DFT results

With ensemble Monte Carlo (on r2SCAN's valleys corrected by HSE06), we obtain for AgMg2AlTe4 (I-4) (bands: hse06, direction: fastest, kelvin: 300, field: 20, length: 50) a mean velocity of electrons over their first 50 nm at 20 kV/cm of 0.87 10⁷ cm/s and an electron mobility along the field by Monte Carlo of 700 cm²/(V s).
Calculations on tetragonal AlInZnSe$_{4}$ (I-4) with ensemble Monte Carlo (on r2SCAN's valleys corrected by HSE06) yield a mean velocity of electrons over their first 50 nm at 20 kV/cm of 0.73 10⁷ cm/s and a drift velocity of electrons at 20 kV/cm of 0.885 10⁷ cm/s.